Computed values

## RuCo<sub>2</sub>CuAl<sub>4</sub> (P4/mmm), neutral Co vacancy (site 1 of 2), 32-atom cell, from the pure elements
BEEF-vdW results
E<sub>form</sub>: 1.20 eV

## Hf<sub>5</sub>Ta<sub>2</sub>C<sub>7</sub> (P-1), neutral Ta on the Hf site (site 2 of 3), 28-atom cell, from the pure elements
DFT (PBEsol) results
E<sub>form</sub>: 0.64 eV

## MgZrNb<sub>2</sub>O<sub>8</sub> (C2), neutral Mg on the Nb site (site 1 of 2), 24-atom cell, from the pure elements
r²SCAN+rVV10 results
E<sub>form</sub>: 8.09 eV

## K<sub>3</sub>Mn<sub>2</sub>O<sub>8</sub> (R-3m), neutral K vacancy (6-fold site), 26-atom cell, from the pure elements
r²SCAN+rVV10 results
E<sub>form</sub>: 4.37 eV